Simulation summary

GaAlP2 (R3m) ((11-20) in-plane biaxial strain of +1%) was studied in PBE, where its a equals 3.918 Å, its lattice constant c equals 77.02 Å, its calculated density equals 3.112 g/cm³, its average nearest-neighbor distance equals 2.390 Å, its smallest first-neighbour distance of phosphorus equals 2.387 Å and its longest P bond length in the first coordination shell equals 2.408 Å. Within PBE, Mn6IrFeN2 (Fm-3m) is found to have an a of 7.486 Å, a calculated density of 9.591 g/cm³, an average nearest-neighbor distance of 2.026 Å, a smallest first-neighbour distance of manganese of 1.871 Å and a longest Mn bond length in the first coordination shell of 1.871 Å. Within PBE, cubic RbPbBr3 (Pm-3m) is found to have an a of 5.984 Å, a calculated density of 4.125 g/cm³, an average nearest-neighbor distance of 3.240 Å, a smallest first-neighbour distance of rubidium of 4.231 Å and a longest Rb bond length in the first coordination shell of 4.231 Å. Within PBE, Sr3CdFe2O6 (C2/m) ((100) in-plane biaxial strain of +0.8%) is found to have an a of 8.964 Å, a b of 5.837 Å, a lattice constant c of 6.815 Å, a calculated density of 5.495 g/cm³, an average nearest-neighbor distance of 2.140 Å and a smallest first-neighbour distance of strontium of 2.658 Å.